Calculated properties

| Formula | Case | Functional | Remark | Result |
|---|---|---|---|---|
| gaseous MoOCl(NMe2) | name: chloro(dimethylamido)oxomolybdenum | ωB97X-D3(BJ) | a ground state's spin is unsure | Hirshfeld spin population on the Cl atom 0.10; Hirshfeld spin population on the dimethylamido ligand 0.12 |
| gaseous MoOClI | name: chloroiodooxomolybdenum | ωB97X-D3(BJ) | - | Hirshfeld spin population on the Cl atom 0.10; Hirshfeld spin population on the I atom 0.12 |